Computed values

Within r2SCAN meta-GGA, zinc blende GaN co-doped with 8.33% Li and 16.7% Zr on the cation sites (stress-free, one quasi-random Ga36Zr8Li4N48 cell) (remark: not checked against measurements) is found to have an E − E_wz of 79.4 meV per formula unit.
Within r2SCAN with half a core hole, an O atom (neighbours Zn at 1.91 Å (which has 4 O), In at 2.10 Å (5 O), Zn at 2.14 Å (5 O), In at 2.31 Å (5 O)) in amorphous InGaZnO4 (cooled at 270 K/ps) (defect-free, quenched sample 7, 1 eV broadening, energy scale calibrated to ZnO's measured peak) (remark: not checked against measurements; a learned potential made the glass) is found to have an absolute height of the 1st of 2 peaks in the oxygen K-edge absorption spectrum of 1.12 Mb and a maximum cross-section σ_max of O K-edge absorption peak 2 of 2 of 0.94 Mb.
An O atom (bonded to 1 In, 2 Ga and 1 Zn; 3.90 Å from the defect) at interstitial H (charge -1; as H on metal; nearest metals Zn at 1.7 Å, Zn at 2.0 Å, In at 2.4 Å, In at 2.8 Å and Ga at 3.6 Å) in amorphous multicomponent oxide with In, Ga and Zn cations in a mole ratio of 2:3:1 was studied in LAK on r2SCAN geometries (remark: such values missed their lab check; a learned potential made the glass; usually not the lowest form at this charge; includes a lasting rearrangement of the glass), where its nuclear quadrupole coupling constant C_Q of ¹⁷O equals 1.40 MHz.
The ligand transfer F* + SiCl4 → Cl* + SiFCl3, which hands Cl to a top Al atom (originally bonded to 3 O and 3 F; already with 2 Cl in place of as many F) on fluorinated α-Al2O3 (0001) surface with an F coverage of 15.3 nm⁻² (1.37 nm² cell) was studied in r2SCAN+rVV10 (remark: not checked against measurements; a surface atom is also pulled from its site; the product has a lower form), where its ΔE_r from isolated reactants to desorbed products equals 2.10 eV and its desorption energy of the volatile product equals 0.79 eV.
The reaction O-Sb(OEt)2* + Sb(SiMe3)3 → O-Sb(OEt)(Sb(SiMe3)2)* + SiMe3(OEt) (ligand swap with a co-reactant; following O-H* + Sb(OEt)3 → O-Sb(OEt)2* + EtOH; the grafted Sb is bonded to one O of the surface) on α-cristobalite SiO2(101) with 4.9 single silanols per nm² (1.63 nm² cell) was studied in HSE06-D3(BJ)//r2SCAN+rVV10 (remark: not checked against measurements; includes a rearrangement after desorption), where its overall reaction barrier, maximum energy rise from any state to a subsequent state, including product desorption equals 1.36 eV.
Within PBEsol on r2SCAN geometries, niobium in place of an tantalum atom in amorphous Ta39Al14N47 (mean over sites) (remark: not checked against measurements; a learned potential made the glass) is found to have an E_sub (vs. bulk Nb and bulk Ta) of -0.04 eV.
Within HSE06 on r2SCAN geometries, an O atom (bonded to 3 Ga; 2.42 Å from the defect) (the higher in coupling of 2 such) at an O vacancy with two H 4.2 and 7.2 Å away (charge +2; as one H on metal and a hydroxyl; the missing O was bonded to 3 Ga; the metals nearest to the vacant site are Ga at 1.9 Å, Ga at 2.2 Å, Ga at 2.3 Å, Ga at 3.0 Å and Ga at 3.0 Å) in a-InGaO (In:Ga = 1:5) (remark: such values missed their lab check; a learned potential made the glass) is found to have a nuclear quadrupole coupling constant C_Q of ¹⁷O of 5.97 MHz.
Within HSE06 hybrid DFT, a pair made of H in an interstitial position and Mg at the Al position in AlN (aluminium nitride) (charge -1, spin 1/2, about Cs symmetry, nucleus: Al with 4 N at 1.84 to 1.91 Å, 3.9 Å from the atom with the most spin, mean of 2 alike) (remark: this charge is never the stable one; the isotropic part lacks core polarization) is found to have an isotropic hyperfine parameter a for ²⁷Al of 41.8 MHz and a ²⁷Al anisotropic hyperfine constant b (A∥ = a + 2b) of 3.84 MHz.
Within PBEsol ΔSCF on r2SCAN+rVV10 geometries, a Hf atom (bonded to 4 Cl, and to 2 O of the surface) of intact adsorbed HfCl4 on pristine monoclinic HfO2(001) (coverage 0.95 per nm²) (remark: its lab check passed, but had no case like this; the surface is metastable, as it has a lower form; partly dissociated, with a bond stretched by over 18%; a bond of the surface opens; less sure for a transition metal in a compound) is found to have a Hf 4f7/2 binding energy shift relative to the substrate peak of 0.26 eV.
Within RPBE//rev-vdW-DF2, Ni(dmap) adsorbed on Al-terminated NiAl(100) (dmap: 1-dimethylamino-2-propoxide) (remark: the same calculation in rev-vdW-DF2 missed its lab check) is found to have a ΔE_f (vs. Ni(s), CH4(g), H2O(g), NH3(g), H2(g)) of 3.73 eV.
Within rev-vdW-DF2, diffusion of N toward the bulk at the Si/Ti-terminated Ti5Si3(0001) surface (the most weakly bound atom of an adsorbed layer of 10.4 N atoms/nm² (5 per cell), with the others left on the surface, from its most stable site on the surface to that up to 2.15 Å deep) (remark: not checked against measurements; metastable, as a structure with one of the layer's atoms under the surface lies lower; the highest saddle may be that of a move along the surface; not the effective barrier, as the route passes a lower minimum that would trap the atom) is found to have a transition-state energy relative to the initial state, excluding zero-point energy of 0.03 eV.
A surface Pt atom (bonded to 9 Pt, and to O of the adsorbate; 0.1 Å above the adsorbate-free surface's top heavy atom; one of 3 alike) beside reacted H2O2 (split into 2 × OH (on Pt)) on Pt(111) (clean surface) (coverage 0.94 per nm²) was studied in r2SCAN+rVV10 (remark: other products may be lower), where its shortest Pt-Pt bond distance equals 2.71 Å, its longest Pt–Pt bond length equals 3.03 Å and its interatomic distance of the Pt-O bond (substrate to adsorbate) equals 2.07 Å.
gadolinium-doped HfO2 in the polar Pca2_1 phase, Gd on 6.25% of cation sites with compensating V_O on 1.56% of O sites ((111) film at +2% biaxial strain, one quasi-random Hf30Gd2O63 cell, lowest unconstrained path found for polarization reversal in 32 formula units) was studied in r2SCAN+rVV10 (remark: 4f levels left out), where its volume per cation site (TS) equals 33.94 Å^3 and its calculated band-gap energy (at the transition state) equals 3.9 eV.
Ta_2/β-Si3N4(0001) (bare surface) (lowest form found, unreacted with the surface) was studied in HSE06+D3(BJ)//r2SCAN+rVV10 (remark: the same calculation in r2SCAN+rVV10 missed its lab check; the intact adatom is only metastable; the surface is metastable, as it has a lower form; the flat form isn't level), where its binding energy per atom relative to isolated adatoms (positive = bound) equals -0.56 eV and its energy required to detach a single atom from the cluster onto the bare surface as an isolated adatom equals -1.11 eV.
Within PBEsol on r2SCAN+rVV10 geometries, a shorted capacitor of polar (Pca21) Hf0.5Zr0.5O2 (001) between Ta-ended TaN(111) electrodes (8 cation planes thick, ordered alloy, rock-salt TaN strained to fit the film, abrupt single-domain model, polarization counted from cubic fluorite, with 1/2 O added and 1/2 H added for each outermost cation at its top interface, at the bottom electrode) (remark: the same calculation in r2SCAN+rVV10 missed its lab check; an electrode reconstructed; a band edge may be pinned at the Fermi level; includes any change in the interface's bonding) is found to have a change in the interfacial barrier E_C − E_F on ferroelectric switching (P away from minus toward the electrode) of -0.72 eV.
the reaction MoBr4* + SiI3* → MoBr3* + SiBrI3* on Si-terminated Mo5Si3(110) was studied in r2SCAN+rVV10//rev-vdW-DF2 (remark: this method puts whole depositions too far uphill), where its reaction energy with each species adsorbed separately equals -1.96 eV.
Within LAK on r2SCAN geometries, an O atom (bonded to 1 In and 2 Ga; 2.43 Å from the defect) at an O vacancy (charge +2; the missing O was bonded to 3 Ga; nearest metals Ga at 1.6 Å, Ga at 2.3 Å, Ga at 3.0 Å, Ga at 3.2 Å and Ga at 3.3 Å) in amorphous multicomponent oxide with In, Ga and Zn cations in a mole ratio of 1:4:1 (remark: such values missed their lab check; a learned potential made the glass; includes a lasting rearrangement of the glass; the sign means little, as η is near 1) is found to have a nuclear quadrupole coupling constant C_Q of ¹⁷O of -5.76 MHz.
An In atom (bonded to 5 O; 3.71 Å from the defect) at an O vacancy holding two H (charge 0; as two H on metals; the missing O was bonded to 2 In and 1 Zn; nearest metals Zn at 1.8 Å, In at 1.9 Å, In at 2.4 Å, In at 3.1 Å and Zn at 3.6 Å) in a-InZnO (In:Zn = 1:2) was studied in r2SCAN meta-GGA (remark: not checked against measurements; a learned potential made the glass; with the core hole its sign may differ), where its In 1s binding energy shift without final-state effects, relative to the In average in the defect-free film equals 0.30 eV and its change in the atom's initial-state In 1s binding energy on introducing the defect equals 0.09 eV.
Within LAK on r2SCAN geometries, an O atom (bonded to 1 In and 2 Ga; 2.76 Å from the defect) at interstitial H (charge -1; as H on metal; nearest metals Ga at 1.5 Å, Ga at 1.9 Å, Ga at 2.8 Å, In at 3.0 Å and Ga at 3.1 Å) in a-InGaO (In:Ga = 1:2) (remark: such values missed their lab check; a learned potential made the glass; usually not the lowest form at this charge) is found to have a nuclear quadrupole coupling constant C_Q of ¹⁷O of 4.90 MHz.
Within r2SCAN meta-GGA, an In atom (bonded to 5 O; to 6 O without the defect; 2.09 Å from the defect) at an O vacancy with one H 2.8 Å away (charge -1; as H on metal; the missing O was bonded to 2 In, 1 Ga and 1 Zn; the metals nearest to the vacant site are In at 1.5 Å, In at 2.1 Å, Zn at 2.2 Å, Ga at 2.2 Å and Ga at 3.4 Å) in amorphous In-Ga-Zn oxide (In:Ga:Zn = 3:1:2) (remark: such values missed their lab check, which had only other elements; a learned potential made the glass; metals trap two of the electrons, and in HSE06 such forms are almost never as stable as charge +1) is found to have a C_Q (e²qQ/h) of ¹¹⁵In of 170 MHz and a quadrupolar asymmetry of 0.82.
Within harmonic transition-state theory on optB88-vdW//rev-vdW-DF2, the reaction CHC(O)CCHO* + O* → CC(O)CCHO* + OH* on Ir(100) (remark: the same calculation in rev-vdW-DF2 missed its lab check on barriers) is found to have a log10 of the reverse rate constant in s⁻¹ at 300 °C, per site at unit coverages of 9.8.
Within optB86b-vdW on r2SCAN geometries, Mn at the C position in Ti2CN (space group I4_1/amd, tetragonal) (an ordered alloy) (remark: not checked against measurements) is found to have a solution energy of Mn relative to bulk Mn and diamond of 5.57 eV.
Within r2SCAN on HSE06 geometries, a pair made of a vacancy on the Ga sublattice and Mn at the Ga position in GaN (gallium(III) nitride) (charge -3, spin 2, about Cs symmetry, nucleus: Ga with 4 N at 1.87 to 1.97 Å, 3.14 Å from the atom with the most spin, mean of 2 alike) (remark: may be spin-contaminated) is found to have a nuclear quadrupole coupling constant (NQCC) of gallium-69 of -21.6 MHz and a net spin within the atom's Voronoi cell of 0.019 electrons.
an interstitial Au in organosilicate glass (SiCOH) with a methyl-to-Si ratio of 1 (charge +2, Fermi level at mid-gap, mean over cells' lowest sites) was studied in PBEsol on r2SCAN geometries (remark: not checked against measurements; the glass is a bond-switching model), where its heat of solution relative to bulk Au equals 6.94 eV and its solution energy relative to a free Au atom equals 3.20 eV.
A Ga atom (neighbours O at 1.84, 1.85 and 1.89 Å; H at 1.53 Å; nearest metal In at 3.00 Å; 1.53 Å from the defect) at interstitial H (charge -1; as H on metal; nearest metals Ga at 1.5 Å, In at 2.3 Å, Ga at 3.4 Å, Ga at 3.7 Å and Zn at 3.8 Å) in amorphous multicomponent oxide with In, Ga and Zn cations in a mole ratio of 3:2:1 was studied in r2SCAN meta-GGA (remark: not checked against measurements; a learned potential made the glass; usually not the lowest form at this charge; includes a lasting rearrangement of the glass; without the cell's charged background, about 0.2 eV higher per unit of positive charge; with the core hole its sign may differ), where its Ga 1s binding energy shift without final-state effects, relative to the Ga average in the defect-free film equals 0.20 eV and its change in the atom's initial-state Ga 1s binding energy on introducing the defect equals -0.05 eV.
Within HSE06 hybrid DFT, Pb on Ga's site in β-Ga2O3 (space group C2/m) (on the Ga site with 6 O neighbours at a mean 2.00 Å, net spin 0 μB at charge +1 and 1 μB at charge 0) (remark: one charge is never the lowest (negative U); such energies were too low in their lab check) is found to have a vertical excitation energy from the defect level to the CBM, initial charge state 0 of 2.03 eV.
The band of the antisymmetric Si-H stretch of SiH2 bonded to two Ge (one mode per cell) at the reacting site before the step SiH2* → SiH* + H* (bridging neighbouring atoms of two dimers in one row (Ge and Ge)) on otherwise clean Si(001)-2×1 whose top layer is Ge (2.4 nm² cell) was studied in DFT (PBEsol) (remark: not checked against measurements), where its infrared band strength per cell for out-of-plane polarisation equals 40 km/mol.
Al(CH3CH(CH2)CH3)2F* → Al(CH3CH(CH2)CH3)F* + CH3CH(CH2)CH3* on the Al-terminated Ni2Al3(10-11) surface was studied in harmonic transition-state theory on optB88-vdW//rev-vdW-DF2 (remark: the same calculation in rev-vdW-DF2 missed its lab check on barriers), where its log10(k_f/s⁻¹) at 200 °C equals 5.9, its log10(k_f/s⁻¹) at 300 °C equals 7.0, its log10(k_f/s⁻¹) at 400 °C equals 7.8, its log10 of the reverse rate constant in s⁻¹ at 300 °C, per site at unit coverages equals 5.6 and its log10 of the reaction probability per incident gas molecule at 300 °C equals 0.0.
Within r2SCAN meta-GGA, an O atom (bonded to 1 Ga and 2 Zn; to 1 In, 1 Ga and 2 Zn without the defect; 3.10 Å from the defect) at two interstitial H from a split H2 (charge 0; as one H on metal and a hydroxyl; the metals nearest to either H are Zn at 1.6 Å, Zn at 2.5 Å, In at 2.6 Å, In at 2.6 Å and In at 2.8 Å) in amorphous multicomponent oxide with In, Ga and Zn cations in a mole ratio of 1:1:2 (remark: not checked against measurements; a learned potential made the glass; with the core hole its sign may differ) is found to have an O 1s binding energy shift without final-state effects, relative to the O average in the defect-free film of 0.07 eV and a change in the atom's initial-state O 1s binding energy on introducing the defect of -0.19 eV.
Within HSE06 hybrid DFT, a pair made of a vacancy on the Mg sublattice and Sc at the Mg position in MgO (magnesia) (charge 0, spin 1/2, about Cs symmetry, nucleus: O with 6 Mg at 2.08 to 2.15 Å, 2.94 Å from the atom with the most spin) (remark: HSE06, which gave the structure, may spread the hole too far) is found to have a ¹⁷O principal hyperfine coupling constant (smallest in magnitude) of 2.62 MHz, an intermediate-magnitude principal value of the ¹⁷O hyperfine tensor of 2.64 MHz, a ¹⁷O A-tensor eigenvalue of largest magnitude of -10.4 MHz and an A_iso^core(¹⁷O) of 3.45 MHz.
I* on Al-terminated Al3Ti(110) with C preadsorbed at a coverage of 10.7 nm⁻² (1.4 nm² cell) was studied in rev-vdW-DF2 (remark: the surface itself rearranges; the layer rearranges into a lower form than its reference; the layer has a lower arrangement that the search missed; may include a further rebuilding of the surface), where its change in surface work function after adsorption equals -0.01 eV and its highest unscaled harmonic adsorbate frequency ω_max equals 118 1/cm.
Within r2SCAN+rVV10 on rev-vdW-DF2 geometries, an ordered monolayer of the thiol C8H18S (R-SH → RS* + ½ H2, R = octyl) on unmodified niobium (110) (3.72 molecules per nm², 2 per cell) (remark: this kind of calculation missed its lab check; such changes were mostly too negative) is found to have a work function shift ΔΦ on coating of -2.04 eV.